Calculated properties

rev-vdW-DF2//r2SCAN+rVV10 gives the etch step (*O)SiF3 + HBr(g) → *OH + SiBrF3(g) (HBr breaking the last Si-O back bond; once the site has reacted with 1 HF) on SiO2(0001) (α-quartz, 9.7 geminal SiOH/nm²) (1.44 nm² surface cell) (remark: r2SCAN+rVV10 missed its lab check on barriers) an E_act (adsorbed reactants → TS) of 1.50 eV, a barrier height relative to the separated reactants of 1.27 eV, a reverse barrier from the adsorbed products of 1.42 eV and a max(E_later − E_earlier) over all pairs of states on the reaction pathway, desorption included of 1.50 eV. r2SCAN+rVV10 predicts that the reaction Si-Si + NH3 → Si-NH2 + H-Si of one molecule with one Si-Si bond in a-SiC:H with 42 at.% H (modeled as Si40C44H60) (at one 2.39 Å bond picked for a low transition state, with the attacked Si bonded to 2 C and 2 Si, and the leaving Si to 1 H, 2 C and 1 Si at angles of 98°, 116° and 116° to the bond, with the molecule beside it, before it reacts) (remark: the glass is a bond-switching model) has an attacked-Si Bader charge of 1.69 e, a Bader charge on the leaving Si atom of 1.98 e, a partial charge (Bader) on the molecule's N of -1.22 e and a net atomic charge of the transferred H from Bader analysis of 0.40 e.